formula, symmetry, case, theory, remark, result, experimental value
Te3 Zr1, -, "neutral V_Te (next to 4 Zr) in a sheet, Te-rich limit, 32-atom supercell", r2SCAN meta-GGA, -, formation energy 1.75 eV, -
Ag1 Co2 Ru1, "P3m1, trigonal", "(11-20) facet, 5.3 Å thick layer", GGA-PBEsol, -, WF 4.46 eV, -
Sr4IrAu, P4/mmm, "(101) surface, 8.5 Å film", DFT-LDA, -, WF 1.51 eV, -
K5AuI4, I4/mmm, "neutral K vacancy (next to 6 I), 30-atom cell, from the pure elements", SCAN+rVV10, doubtful: it includes the strain energy of another functional's geometry, formation energy 4.74 eV, -
cinnabar-type HgSe, -, "Pb_Hg, substituted fraction x = 1/12", GW (G0W0@r2SCAN), -, computed largest energy gap near the Fermi level 1.370 eV; computed energy gap between occupied and unoccupied states 1.370 eV, undoped HgSe (F-43m): band gap 0.0 eV (zero-gap material)
RbNaCuSb, P21/m, -, r2SCAN meta-GGA, -, bulk elastic modulus 24 GPa, -
Ag2 Si4 Y3, "C2/m, monoclinic", "Ge_Si (next to 2 Ag and 1 Si), substituted fraction x = 1/12", r2SCAN meta-GGA, -, unit cell dimension a 10.75 angstrom; b lattice parameter 4.241 angstrom; c-axis lattice parameter 8.227 angstrom; mean dopant-site bond length (CN = 3) 2.472 angstrom; relative change in volume per atom 0.361 %, -
ScIn7N8, C2/m, "C substituting for N (site 1 of 4), 1 in 16", r2SCAN meta-GGA, -, unit cell dimension a 21.58 angstrom; b lattice parameter 3.294 angstrom; c-axis lattice parameter 5.673 angstrom; mean dopant-site bond length (CN = 6) 2.321 angstrom; relative change in volume per atom 0.717 %, -